Simulation summary

An ordered monolayer of the phosphonic acid C6H7O3P (R-PO(OH)2 → RPO3H* + ½ H2, R = phenyl) on bare Cu(110) (3.19 molecules per nm², 2 per cell) was studied in BEEF-vdW on rev-vdW-DF2 geometries (remark: not checked against measurements; a thicker slab binds a little more weakly), where its reaction energy per molecule (from the uncoated surface and the gas, negative if favourable) equals -1.65 eV. Within optB88-vdW//rev-vdW-DF2, the reaction MoOF4(g) + 3/16 chd(g) → Mo(s) + 1/8 CF4(g) + CF2O(g) + 3/2 HF(g) (chd: 1,3-cyclohexadiene) (remark: this method missed its lab check, putting depositions too far uphill) is found to have an electronic reaction energy of 3.42 eV, a reaction free energy with each gas at 1 bar (200 °C) of 2.45 eV, a reaction free energy with each gas at 1 bar (300 °C) of 2.26 eV and a reaction free energy with each gas at 1 bar (400 °C) of 2.07 eV. the reaction Ru(chd)(CO)3* → Ru(cyclo[CH2CHCHCHCHCH])(CO)3* + H* on Al-terminated RuAl(100) precovered with 14.9 Al per nm² (1.61 nm² cell, chd: 1,3-cyclohexadiene) was studied in harmonic transition-state theory on RPBE//rev-vdW-DF2 (remark: the surface itself rearranges; the layer is metastable; may be too fast, as any rise to the separated fragments isn't counted; the reactant is unbound in this method, so this means little), where its log10 of the forward rate constant in s⁻¹ (200 °C) equals -3.3, its log10 of the forward rate constant in s⁻¹ (300 °C) equals -0.3 and its log10 of the forward rate constant in s⁻¹ (400 °C) equals 1.8. The complex formed by a F-for-O substitution and a Ti-for-Hf substitution in hafnium zirconate (Pc) (polar orthorhombic phase, Hf and Zr in alternate (001) planes, charge -1, spin 1, on the O site with 2 Hf and 1 Zr at a mean 2.11 Å, about C1 symmetry, nucleus: Hf with 7 O at 2.06 to 2.22 Å, 3.38 Å from the atom with the most spin) was studied in DD-PBE0 on HSE06 geometries (remark: hardly checked against measurements for such a metal; the isotropic part lacks core polarization), where its isotropic ¹⁷⁷Hf hyperfine coupling a equals 5.05 MHz and its axial ¹⁷⁷Hf hyperfine coupling b (A∥ = a + 2b) equals -0.16 MHz. Within r2SCAN ΔSCF, C on O's site next to Hf on Al's site in α-Al2O3 (R-3c) (charge -1, atom: Hf with 1 C at 1.97 Å and 5 O at 1.99 to 2.18 Å, part of the defect) (remark: such values missed their lab check, which had only other elements; the frozen core may make Hf's shifts 10 to 20% too large) is found to have a core-level Hf 4f binding-energy shift (relative to Hf on Al's site at charge +1) of -2.98 eV, an initial-state part of the Hf 4f shift (relative to Hf on Al's site at charge +1) of -2.67 eV and a final-state (screening) part of the Hf 4f shift (relative to Hf on Al's site at charge +1) of -0.31 eV. Within RPBE ΔSCF on r2SCAN+rVV10 geometries, a W atom (in Cl3W; bonded to 3 Cl, and to 4 W of the surface) of the adsorbed product of the step WCl4* → WCl3* + Cl* (earlier: WCl5 dissociates at its bond to Cl) on adsorbate-free W (110) facet (adsorption density 0.88 nm⁻²) (remark: not checked against measurements; the product may have lower forms; less sure for a transition metal in a compound) is found to have a core-level W 4f7/2 binding-energy shift (relative to W bonded to 6 F in gaseous WF6, after adding the adsorbate-free surface's work function) of -9.18 eV. the aqueous conversion of [GeF(H2O)2]⁺ (trigonal pyramidal, singlet) to [GeF(H2O)4]⁺ (square pyramidal, singlet) (balanced by liquid water) was studied in ωB97M-V/SMD//B3LYP-D4 with no outer waters (remark: not checked against measurements), where its standard Gibbs energy change at 25 °C equals 20.3 kJ/mol. Within r2SCAN+rVV10, a C atom (in C2H5Zn; bonded to 2 H, C and Zn) of the adsorbed product of the step O-H* + ZnEt2 → O-ZnEt* + C2H6 on a-HfO2 with OH coverage of 6.7 nm⁻² (adsorption density 0.84 nm⁻²) (remark: one small patch, and a learned potential made the glass; the product may have lower forms) is found to have a shortest bond length C-H of 1.09 Å, a longest bond length C-H of 1.10 Å, a bond length C-C of 1.53 Å, a bond length C-Zn of 1.94 Å and a height above the adsorbate-free surface's top heavy atom of 0.0 Å. Within HSE06, Hf on La's site next to a vacancy of La in hexagonal La2O3 (P-3m1) (charge +1, spin 1/2, about C1 symmetry, nucleus: La with 7 O at 2.27 to 2.82 Å, 2.63 Å from the atom with the most spin) (remark: a lower, rearranged state exists; the isotropic part lacks core polarization) is found to have an isotropic ¹³⁹La hyperfine coupling a of -10.6 MHz and an axial ¹³⁹La hyperfine coupling b (A∥ = a + 2b) of 0.82 MHz. Within PBEsol on HSE06 geometries, Sc on Si's site in Si2N2O (Cmc21) (charge +1, spin 1, about C1 symmetry, nucleus: Si with 1 O at 1.59 Å and 3 N at 1.70 to 1.73 Å, 4.38 Å from the atom with the most spin) (remark: the isotropic part lacks core polarization) is found to have an isotropic ²⁹Si hyperfine coupling a of 9.05 MHz and an axial ²⁹Si hyperfine coupling b (A∥ = a + 2b) of -0.13 MHz. Within r2SCAN on r2SCAN+rVV10 geometries, the reaction C-C + HBr → C-Br + H-C of one molecule with one C-C bond in hydrogenated amorphous carbon (a-C:H) with 36% H (modelled as C96H54) (at one 1.58 Å bond picked for a low transition state, with the attacked C bonded to 4 C, and the leaving C to 1 H and 2 C at angles of 110° and 125° to the bond) (remark: not checked against measurements; the glass is a bond-switching model; the molecule is no longer intact at the start) is found to have an energy of the molecule beside the bond before it reacts (relative to the free gas and the empty glass) of -1.17 eV. The reaction H(g) → H(surface) on 4H-SiC(000-1) with one H on each top C atom, after adsorbing 6.1 H per nm² (A = 0.98 nm² per surface cell) was studied in r2SCAN+rVV10 (remark: this method missed its lab check on metals; a rebuilt layer, which a real surface needn't reach; on the hexagonally stacked one of this polytype's two terraces), where its mean reaction energy (from zero up to this coverage) equals -2.26 eV. Within harmonic transition-state theory on optB88-vdW//rev-vdW-DF2, H loss from SiH4* to give SiH3* and H* on the Si-terminated (112) facet of tetragonal-phase MoSi2 already carrying 6.5 Br adatoms per nm² (lateral cell area: 1.24 nm²) (remark: the same calculation in rev-vdW-DF2 missed its lab check on clean surfaces' barriers; the surface itself rearranges; the layer has a lower arrangement that the search missed; the layer rearranges into a higher form than its reference, and a lower one may exist) is found to have a log10 of the forward rate constant in s⁻¹ (200 °C) of 4.3, a log10 of the forward rate constant in s⁻¹ (300 °C) of 5.5 and a log10 of the forward rate constant in s⁻¹ (400 °C) of 6.3. CH2CN(ads) → CHCN(ads) + H(ads) on HfN(100) with mixed Hf/N termination was studied in harmonic transition-state theory on r2SCAN+rVV10//rev-vdW-DF2 (remark: the same calculation in rev-vdW-DF2 missed its lab check on barriers), where its log10 of the forward rate constant in s⁻¹ (200 °C) equals 1.5, its log10 of the forward rate constant in s⁻¹ (300 °C) equals 3.5, its log10 of the forward rate constant in s⁻¹ (400 °C) equals 4.9 and its log10 of the backward rate constant in s⁻¹ (300 °C, per site at unit coverages) equals 0.8. Within HSE06, wurtzite Zn0.67Mg0.33O with Na on 8.33% of the cation sites and compensating vacancies on 4.17% of the O sites (stress-free, one quasi-random Zn28Mg16Na4O46 cell) (remark: the same calculation in r2SCAN+rVV10 missed its lab check) is found to have an optical permittivity perpendicular to c of 3.22 and an optical permittivity along c of 3.27. An O atom (bonded to 4 Zn; 2.75 Å from the defect) at an O vacancy holding two H (charge +2; as one H on metal and a hydroxyl; the missing O was bonded to 1 Ga and 3 Zn; nearest metals Ga at 1.7 Å, Zn at 2.3 Å, Zn at 2.8 Å, Zn at 3.0 Å and Zn at 3.4 Å) in gallium zinc oxide (amorphous, 1 Ga per 2 Zn) was studied in r2SCAN (remark: not checked against measurements; a learned potential made the glass; without the cell's charged background, about 0.2 eV higher per unit of positive charge; with the core hole its sign may differ), where its initial-state O 1s binding-energy shift (relative to its element's mean in the defect-free film) equals -0.18 eV and its initial-state O 1s binding-energy shift (relative to the same atom without the defect) equals 0.26 eV. one Se atom on free-standing monolayer h-BN with a Stone–Wales defect (the defect, once relaxed, is different on its two sides, one of which is termed upper) was studied in r2SCAN+rVV10 (remark: r2SCAN+rVV10 missed the one such barrier measured; bonds of the sheet break open; new bonds form within the sheet; the atom heals the defect), where its energy relative to the free atom (at the transition state for passing through) equals 0.50 eV and its energy relative to an adatom on the pristine sheet (at the transition state for passing through) equals 0.95 eV. The complex formed by a Ti-for-Zr substitution and an O interstitial in monoclinic zirconium oxide (charge -1, spin 1/2, about C1 symmetry, nucleus: Zr with 8 O at 2.07 to 2.36 Å, 2.2 Å from the atom with the most spin) was studied in DD-PBE0 on HSE06 geometries (remark: this charge is never the stable one; the isotropic part is numerically unsure by about 3 MHz; the isotropic part lacks core polarization), where its isotropic ⁹¹Zr hyperfine coupling a equals 11.2 MHz. Within ωB97M-V//ωB97X-D3(BJ), the gas-phase protolysis W(CH3)6 + CH3OH → W(CH3O)(CH3)5 + CH4 is found to have a Eckart tunneling factor at the highest transition state (100 °C) of 3.2, a Eckart tunneling factor at the highest transition state (200 °C) of 2, a Eckart tunneling factor at the highest transition state (300 °C) of 1.6 and a Eckart tunneling factor at the highest transition state (400 °C) of 1.4. An In atom (with a share of the trapped electrons; neighbours O at 2.10, 2.11, 2.23 and 2.25 Å; nearest metal In at 2.88 Å; 2.35 Å from the defect) at an O vacancy with one H 2.5 Å away (charge -1; as H on metal; the missing O was bonded to 3 In; the metals nearest to the vacant site are In at 1.9 Å, In at 2.2 Å, In at 2.4 Å, In at 2.5 Å and Ga at 3.6 Å) in a-In–Ga–Zn–O with cation ratio In:Ga:Zn = 5:1:6 was studied in LAK on r2SCAN geometries (remark: such values missed their lab check, which had only other elements; a learned potential made the glass; it may ionize in a larger cell; metals trap two of the electrons, and in HSE06 such forms are almost never as stable as charge +1; includes a lasting rearrangement of the glass), where its quadrupole coupling C_Q of ¹¹⁵In equals 263 MHz and its field-gradient asymmetry η equals 0.48. Within ωB97X-D3(BJ), the gas-phase protonolysis TS for Sn(CH3O)3Cl + CH3OH → Sn(CH3O)4 + HCl (singlet PES) is found to have a magnitude of the imaginary frequency of 226 cm-1 and a total Hirshfeld charge on the first reactant's atoms of -0.04 e. Within PBEsol on HSE06 geometries, a Cr-for-Ti substitution in anatase titanium(IV) oxide (charge +2, spin 1, about Cs symmetry, nucleus: O with 3 Ti at 1.92 to 1.99 Å, 4.35 Å from the atom with the most spin, mean of 2 alike) (remark: a lower, rearranged state exists; the ground state is unsure; not a gapped ground state in this method) is found to have an isotropic ¹⁷O hyperfine coupling a of -2.55 MHz, an axial ¹⁷O hyperfine coupling b (A∥ = a + 2b) of -3.75 MHz, a quadrupole coupling eQVzz/h of ¹⁷O of -0.91 MHz and a net spin on the atom (in its Voronoi cell) of 0.047 electrons. Within binary-encounter-Bethe (BEB) theory on G0W0 levels//ωB97X-D3(BJ), gaseous GaH(NH2)2 (name: diamidohydridogallium) (remark: not checked against measurements) is found to have an electron energy at the peak of the ionization cross section of 78 eV. Within rev-vdW-DF2, an ordered monolayer of the amine C18H39N (R-NH2 → RNH2*, R = octadecyl) on bare CoSi2(111), ending in a Si-Co-Si trilayer (4.1 molecules per nm², 2 per cell) (remark: not checked against measurements) is found to have a work function of the uncoated surface of 5.32 eV.